[DFT (r2SCAN)] bulk Si + 1 As + 1 F + 2 H − 2 Si (geometry 240628): E − E_start = -2.41 eV